Simulation summary

Crystal, System, Functional, Remark, log10 of the forward rate constant in s⁻¹ at 200 °C, log10 of the forward rate constant in s⁻¹ at 300 °C, log10 of the forward rate constant in s⁻¹ at 400 °C
reaction Al(C2H5)(Cp)* → Al(Cp)* + C2H5* on Al/Co-terminated CoAl(110), -, harmonic transition-state theory on optB88-vdW//rev-vdW-DF2, "the same calculation in rev-vdW-DF2 missed its lab check on barriers; an adsorbate's ring lies on the surface, and has nearly left its metal", 0.2, 2.2, 3.6
reaction Ir(CH2CHCHCH2)(Cp)* → Ir(cyclo[CCHCHCHCH])(CH2CHCHCH2)* + H* on Ir(111) precovered with 1.9 (Cp) per nm², 1.61 nm² surface supercell, harmonic transition-state theory on RPBE//rev-vdW-DF2, "the layer has a lower arrangement that the search missed; may be too fast, as any rise to the separated fragments isn't counted; the reactant is unbound in this method, so this means little", 6.4, 7.6, 8.4